First-principles data

| compound | space group | theory | result |
|---|---|---|---|
| monoclinic Rb2BiF6 | P2_1/c, monoclinic | r2SCAN | Bi NQCC (absolute value) 43.7 MHz; highest nuclear quadrupole resonance frequency of bismuth 7.03 MHz |
| tetragonal Nb2Ni9Al | P4/mmm, tetragonal | r2SCAN | Re(ε) at 633 nm 3.1; ε2 at 633 nm 39 |